* amorphous In-Ga-Zn-O (In:Ga:Zn = 2:1:1), O atom (bonded to 2 In and 1 Ga; 2.85 Å from the defect) at an O vacancy holding one H (charge -1; as H on metal; the missing O was bonded to 3 In and 1 Ga; nearest metals In at 1.8 Å, In at 2.4 Å, Ga at 2.6 Å, In at 3.5 Å and In at 3.6 Å): r²SCAN (remark: such values missed their lab check; a learned potential made the glass; it may ionize in a larger cell; metals trap two of the electrons, and in HSE06 such forms are almost never as stable as charge +1; includes a lasting rearrangement of the glass) ¹⁷O quadrupole coupling C_Q (eQV_zz/h) 4.91 MHz, asymmetry parameter of the nuclear quadrupole interaction 0.31
* amorphous In-Ga-Zn-O (In:Ga:Zn = 1:3:6), O atom (neighbours Ga at 1.83 Å (which has 4 O), Zn at 1.94 Å (4 O), In at 2.18 Å (5 O)), defect-free, quenched sample 3: r²SCAN (remark: not checked against measurements; a learned potential made the glass) initial-state O 1s core-level binding energy shift relative to the O average in the defect-free film -0.09 eV
* dissociative attachment process e + WOCl₄ → O + WCl₄⁻ in the gas phase: PBE0-D3(BJ)//ωB97X-D3(BJ) (remark: not checked against measurements) thermodynamic threshold (T = 0 K) 3.81 eV
* Sn_W+V_S defect complex in free-standing 2H-WS₂ single layer: dielectric-dependent range-separated hybrid r²SCAN (remark: such values missed their lab check) (0/+1) level relative to the valence band maximum 0.50 eV, (0/+1) level's depth below the conduction band minimum 2.43 eV, defect level ε(+1/0) with respect to the vacuum level -5.93 eV, (−1/0) level relative to the valence band maximum 1.47 eV, (−1/0) level's depth below the conduction band minimum 1.46 eV, defect level ε(0/-1) with respect to the vacuum level -4.96 eV
* phosphosilicate glass with one P to eight Si (modelled as Si32P4O74), reaction P-O + H2O → P-OH + H-O of one molecule with one P-O bond, at one 1.54 Å bond picked as typical, with the attacked P bonded to 4 O, and the leaving O to 1 P and 1 Si at an angle of 157° to the bond: r²SCAN+rVV10 (remark: this method missed its lab check on reaction energies; the glass is a bond-switching model) free energy change of the reaction at 25 °C with every gaseous species at 1 bar 1.08 eV, free energy change of the reaction at 400 °C with every gaseous species at 1 bar 1.73 eV, free energy change of the reaction at 900 °C with every gaseous species at 1 bar 2.55 eV
* 4H-SiC, Mn_{Si}, on the quasi-cubic site of Si, net spin 3 μB at charge 0 and 4 μB at charge -1: DD-r²SCAN (remark: such values missed their lab check) full width at half maximum of the emission band at 0 K for electron capture at charge 0 0.42 eV, spectral width of the emission at T = 0 K (h⁺ capture, initial q = -1) 0.37 eV
* gas-phase dissociative ionization e⁻ + SnMe3(dmae) → SnMe2(dmae) + CH3⁺ + 2 e⁻, dmae: 2-dimethylaminoethoxo: B2GP-PLYP-D3(BJ)//ωB97X-D3(BJ) (remark: not checked against measurements) thermodynamic threshold (T = 0 K) 12.50 eV
* Ni(CH3NC(CH3)NCH2)(Me-amd) adsorbed on Ni/Si-terminated NiSi(111), Me-amd: N,N'-dimethylacetamidinate: rev-vdW-DF2 C–C bond distance in the adsorbate 1.50 Å, r_max(Ni–N), adsorbate-internal bonds 2.23 Å
* reaction Ni(CH3NC(CH3)NCH2)(Me-amd)* → Ni(Me-amd)* + CH3NC(CH3)NCH2* on Ni-terminated δ-Ni2Si(100) (axes b < a < c), Me-amd: N,N'-dimethylacetamidinate: r²SCAN+rVV10//rev-vdW-DF2 (remark: the same calculation in rev-vdW-DF2 missed its lab check) Ea from the adsorbed reactant 0.45 eV
* interstitial H in a stack of amorphous Al2O3 between Mo(110) electrodes, 2.7 Å inside the electrode from interface 1, 8.9×10¹³ per cm²: LAK (remark: one site in one model; only its sign was checked against measurements) electron barrier shift (positive for an increase in effective work function) 0.03 eV
* wurtzite Al0.67Sc0.33N with Ge on 18.8% of the cation sites and compensating vacancies on 6.25% of the cation sites, stress-free, one quasi-random Al20Sc16Ge9N48 cell, single domain: PBEsol (remark: the same calculation in r2SCAN+rVV10 missed its lab check) piezoelectric coefficient d33 26.0 pm/V, piezoelectric coefficient d31 -8.8 pm/V, piezoelectric coefficient d15 -2.6 pm/V, clamped-film piezoelectric coefficient d33,f along c 15.17 pm/V
* hydrogen-covered Ge₀.₈₇₅Sn₀.₁₂₅ (001) surface with 2×1 periodicity, apart from the reaction site, with in-plane lattice constrained to germanium (ε = −1.9%), reaction SiHCl3(g) → SiHCl2* + Cl* (dissociative adsorption) at the two atoms of one dimer (bare Ge and bare Ge), 2.56 nm² cell: RPBE//r²SCAN+rVV10 (remark: r2SCAN+rVV10 missed its lab check on barriers; a barrierless path may exist; one random arrangement of the alloy) activation energy with respect to the adsorbed reactant 0.59 eV, ETS − E(separated reactants) 0.77 eV, backward reaction barrier 1.36 eV, max(Ej − Ei) over all states i and later states j of the reaction path 0.77 eV
* zinc-blende GaAs [F-43m], Ga on As's site, charge +1, spin 3/2, about Td symmetry, nucleus: As with 4 Ga at 2.45 Å, 6.95 Å from the atom with the most spin, mean of 12 alike: DD-PBE0 on HSE06 geometries (remark: the ground state is unsure; the isotropic part lacks core polarization) isotropic hyperfine coupling to arsenic-75 0.39 MHz, axial hyperfine interaction parameter b for ⁷⁵As (where A∥ = a + 2b) 0.54 MHz
* bare (110) face of W, one impact of a neutral 25 eV F atom, incident along the normal, on a line that passes 0.87 Å from W at the top and 0.84 Å from W 2.1 Å below the top, slab at 0 K: r²SCAN molecular dynamics (remark: one trajectory, not a mean) E_kin of the remaining atoms at the final time step (145 fs) 3.05 eV, ΔE_pot(t_end = 145 fs) 3.96 eV, energy dissipated by the damping representing the surrounding solid by the end of the 145 fs run 0.26 eV
* Te-substituted GaN (P63mc, N-site dopant fraction 2.08%, dopant density 9.2×10²⁰ cm⁻³), periodic array of neutral dopants, at the undoped r2SCAN lattice, no spin-orbit coupling: TASK on r²SCAN geometries (remark: not checked against measurements) penetration of the Fermi level into the rigid conduction band of the undoped host filled with as many electrons 1.155 eV, electronic density of states at EF from the undoped band structure, rigidly filled with the same number of conduction electrons 1.6e+21 per eV per cm³
* stack of α-In2Se3-type In2S3 (fourfold side down), α-In2Se3-type In2S3 (fourfold side up) and α-In2Se3-type In2S3 (fourfold side down) (bottom to top) in AbBcA BaCcB CaAbC stacking, sites lettered from the bottom, anions in capitals: r²SCAN+rVV10 (remark: not checked against measurements) ⟨φ⟩_2 − ⟨φ⟩_1 (layer averages of the electrostatic potential at the atoms, numbered from the lowest layer) 4.5 mV, Δne transferred upwards from layer 1 to layer 2 -0.30 ×10¹² cm⁻², ⟨φ⟩_3 − ⟨φ⟩_2 (layer averages of the electrostatic potential at the atoms, numbered from the lowest layer) 7.8 mV, Δne transferred upwards from layer 2 to layer 3 -0.01 ×10¹² cm⁻²